ZrAuIn in F-43m, (100) surface, ending in half a plane of Au over ZrIn
functional: DFT (r2SCAN)
surface energy: 1.7 J m-2